Computed values

Cu self-diffusion along the Σ11 (332)[1-10] symmetric tilt grain boundary in fcc Cu by RPBE (remark: the same calculation in r2SCAN missed its lab check) → E_m^vac along [11̄0] for Cu 0.46 eV, E_m^vac along [113̄] for Cu 0.71 eV, E_m of the Cu self-interstitial along [11̄0] 0.34 eV, E_m of the Cu self-interstitial along [113̄] 1.08 eV
Cu self-diffusion along the coincidence interface of Cu(111) with Al-terminated α-Al2O3(0001), matched at 13:4 surface cells, rotated by 13.9°, Al2O3 strained by -4.2% and -4.2% by RPBE (remark: the same calculation in r2SCAN missed its lab check; an idealized interface; the cell's two interfaces act on each other across the thin layer) → E_m^vac along [1̄01] for Cu 1.09 eV, E_m^vac along [12̄1] for Cu 1.09 eV
Cu self-diffusion along the coincidence interface of Cu(111) with W(110), matched at 10:8 surface cells, rotated by 5.3°, W strained by -0.3% and -2.3% by r2SCAN meta-GGA (remark: this method missed its lab check; an idealized interface) → E_m^vac along [1̄01] for Cu 0.91 eV, E_m^vac along [12̄1] for Cu 0.78 eV, E_m of the Cu self-interstitial along [1̄01] 0.58 eV, E_m of the Cu self-interstitial along [12̄1] 0.39 eV
Cu self-diffusion along the coincidence interface of Cu(111) with Ti(0001), matched at 4:3 surface cells, rotated by 30°, Ti strained by -0.6% and -0.6% by DFT (PBEsol) (remark: the same calculation in r2SCAN missed its lab check; an idealized interface; metastable, as the host can rebuild around the defect) → E_m^vac along [1̄01] for Cu 0.21 eV, E_m^vac along [12̄1] for Cu 0.21 eV
Cu self-diffusion along the coincidence interface of Cu(111) with N-terminated wurtzite AlN(000-1), matched at 13:9 surface cells, rotated by 13.9°, AlN strained by -2.2% and -2.2% by DFT (PBEsol) (remark: the same calculation in r2SCAN missed its lab check; an idealized interface) → E_m^vac along [1̄01] for Cu 1.03 eV, E_m^vac along [12̄1] for Cu 1.03 eV, E_m of the Cu self-interstitial along [1̄01] 0.54 eV, E_m of the Cu self-interstitial along [12̄1] 0.54 eV